Calculated properties

Task: estimate the DFT (r2SCAN) result for a Zn atom (bonded to 4 O; 3.66 Å from the defect) at an O vacancy (charge 0; the missing O was bonded to 3 In and 1 Ga; nearest metals In at 1.5 Å, In at 2.1 Å, Ga at 2.5 Å, In at 2.8 Å and Ga at 3.5 Å) in InGaZnO₄ in the amorphous state (remark: such values missed their lab check; a learned potential made the glass).
Answer: C_Q(⁶⁷Zn) 17.4 MHz and electric-field-gradient (EFG) asymmetry η 0.28